Simulation summary

formula, symmetry, method, magnetic moment [Bohr magnetons per atom]
V2O5, P4/nmm, r²SCAN+rVV10, 0.00